First-principles data

| crystal | case | method | remark | ⁶⁷Zn NQCC (C_Q) [MHz] |
|---|---|---|---|---|
| amorphous InGaZnO$_4$ generated with a cooling rate of 270 K/ps | Zn atom (bonded to 4 O; 2.39 Å from the defect) at an O vacancy (charge +2; the missing O was bonded to 1 In, 1 Ga and 1 Zn; nearest metals Ga at 1.7 Å, Zn at 2.4 Å, In at 2.9 Å, Zn at 3.1 Å and In at 3.6 Å) | LAK on r²SCAN geometries | such values missed their lab check; a learned potential made the glass; the structure isn't a minimum in HSE06 | 24.1 |